Simulation summary

Crystal, Space group, System, Theory, Remark, Isotropic ⁶⁹Ga hyperfine coupling a [MHz], Axial ⁶⁹Ga hyperfine coupling b (A∥ = a + 2b) [MHz]
β-gallium(III) oxide, -, "V_O-Mg_Ga associate, charge 0, spin 1/2, on the O site with 3 Ga at a mean 1.91 Å and the Ga site with 6 O at a mean 2.00 Å, about C1 symmetry, nucleus: Ga with 5 O at 1.91 to 1.98 Å, 3.52 Å from the atom with the most spin", DD-PBE0 on HSE06 geometries, this charge is never the stable one; the isotropic part lacks core polarization, 72.8, 7.33
wurtzite GaN, P63mc, "Cu on Ga's site, charge 0, spin 1, about Cs symmetry, nucleus: Ga with 4 N at 1.94 to 1.96 Å, 3.19 Å from the atom with the most spin, mean of 2 alike", DD-PBE0 on HSE06 geometries, the isotropic part lacks core polarization, -21.7, 0.91
monoclinic IGZO, P2/m, "Au_Ga defect, Ga and Zn ordered in rows, charge +1, spin 1/2, about Cs symmetry, nucleus: Ga with 5 O at 1.89 to 2.10 Å, 2.1 Å from the atom with the most spin", PBEsol on HSE06 geometries, the isotropic part lacks core polarization, -38.9, -0.42
zinc-blende GaAs, F-43m, "vacancy of As next to a vacancy of Ga, charge -1, spin 1/2, about Cs symmetry, nucleus: Ga with 3 As at 2.40 to 2.41 Å, 4.24 Å from the atom with the most spin, mean of 2 alike", r2SCAN on HSE06 geometries, this charge is never the stable one; the isotropic part lacks core polarization; in a test radical the isotropic part was over 25% off the all-electron value, 26.9, 14.4
α-quartz silica, P3₂21, "Hᵢ-Ga_Si associate, charge -1, spin 1/2, about C1 symmetry, nucleus: Ga with 3 O at 1.82 to 1.93 Å, part of the defect and with the most spin", DD-PBE0 on HSE06 geometries, this charge is never the stable one; the isotropic part lacks core polarization, 4509, 97.6
zinc-blende gallium phosphide, F4̄3m, "V_Ga defect, charge 0, spin 3/2, about Td symmetry, nucleus: Ga with 4 P at 2.36 to 2.37 Å, 5.98 Å from the atom with the most spin, mean of 12 alike", r2SCAN on HSE06 geometries, the isotropic part lacks core polarization; in a test radical the isotropic part was over 25% off the all-electron value, 1.98, 0.70